Within r²SCAN+rVV10, the reaction MoCl5 → MoCl4* + Cl* at a full inhibitor layer of acetic acid (bound by AcOH + OH* → C2H3O2* + H2O; 4.5 per nm²) on hydroxylated monoclinic ZrO2(-111), with 4.5 bridging OH per nm² (1.33 nm² cell) (remark: not checked against measurements; a surface atom is drawn up, over an unknown barrier; other bonds change too) is found to have an E(adsorbed products) − E(separated reactants) of -1.55 eV.